First-principles data

According to LAK on r²SCAN geometries, an In atom (neighbours O at 2.11, 2.12 and 2.20 Å; nearest metal Zn at 2.98 Å; 2.15 Å from the defect) with the most spin in its sphere at an O vacancy holding one H (charge 0; as H on metal; the missing O was bonded to 1 In and 2 Zn; nearest metals Zn at 1.6 Å, Zn at 2.0 Å, In at 2.1 Å, Zn at 3.8 Å and In at 4.0 Å) in amorphous InGaZnO4 of low density (5.24 g/cm³) (remark: a learned potential made the glass; it may ionize in a larger cell; this form is never the stable one in HSE06) has a net s spin on the atom (in its PAW sphere) of 0.217 electrons, a net p spin on the atom (in its PAW sphere) of 0.070 electrons and a net d spin on the atom (in its PAW sphere) of -0.008 electrons.